formula; symmetry; functional; extinction coefficient k of the film at 193 nm; refractive index n of the film at 193 nm
CuTiO3 (copper titanium oxide); Cm; r²SCAN+U with the gap of HSE06, with independent particles; 1.44; 1.91